First-principles data

Formula, Space group, Case, Theory, Largest local magnetic moment on any atom [μ_B], min. on-site moment μ_min (negative if antiparallel to μ_max) [μ_B], net total of the atom-resolved magnetic moments (7-atom cell) [μ_B]
cubic Ag, #225, "free-standing (111) slab, 0.71 nm thick,, 3 atomic layers thick, top surface covered by an ordered oxygen overlayer at 6.9 atoms nm⁻²", PBEsol on rescaled r2SCAN geometries, 0.35, 0.00, 0.52